Task: estimate the HSE06 on r2SCAN geometries result for an O atom (bonded to 2 Ga and 1 Zn; 2.55 Å from the defect) at an O vacancy holding one H (charge +1; as H on metal; the missing O was bonded to 2 In, 1 Ga and 1 Zn; nearest metals In at 2.0 Å, Zn at 2.2 Å, In at 2.8 Å, Ga at 3.3 Å and Ga at 3.5 Å) in melt-quenched amorphous InGaZnO4 (quench rate 270 K/ps) (remark: such values missed their lab check; a learned potential made the glass; includes a lasting rearrangement of the glass).
Answer: C_Q(¹⁷O) 4.88 MHz